Computed values

An Au-on-Ru substitution (Au_{Ru}) (8-fold site) in NbRu2RhAl2 [P4mm] (1 in 8) was studied in DFT-PBEsol, where its density of states within about 0.4 eV of the Fermi energy equals 0.489 states/eV per atom. Within DFT-PBEsol, a Ru-on-Ir substitution (Ru_{Ir}) in TiTaIr2Co4 [P4mm] (1 in 8) is found to have a density of states within about 0.4 eV of the Fermi energy of 1.062 states/eV per atom.